1. KLiZnTe2 [P3m1]: MVS electron effective mass 0.22 m_0
2. ZnSc2O4 [Fd-3m]: DFT (PBEsol) electron effective mass 0.43 m_0
3. Sc3In2YN6 (scandium indium yttrium nitride) [P-3m1]: r2SCAN meta-GGA electron effective mass 0.53 m_0
4. AgCd2GaSe4 (silver cadmium gallium selenide) [I-42m]: r2SCAN meta-GGA electron effective mass 0.09 m_0
5. Ba2MnH7 (barium manganese hydride) [Cm]: HSE06 hybrid DFT (remark: doubtful) electron effective mass 1.31 m_0
6. Rb3Tl2InO6 [C2/m]: DFT-LDA electron effective mass 0.26 m_0
7. GaInSSe [C2/m]: r²SCAN+rVV10 electron effective mass 0.28 m_0
8. AsB6N2P2Sb [P1]: DFT (PBEsol) electron effective mass 0.44 m_0